DFT results

Calculations on an N dangling bond (backed by two Al and one Ga) with O in place of the N near the interface of SiO2 on the polar faces of Al0.25Ga0.75N (1.0 Å into the Al0.25Ga0.75N from interface 2, the N face, (000-1), of Al0.25Ga0.75N against SiO2) with HSE06 (remark: one site in one model; not checked against measurements) yield a passivation reaction energy (negative if exothermic) exchanging atoms with O2 molecules and N2 molecules (Fermi level at mid-gap of Al0.25Ga0.75N) of -4.59 eV.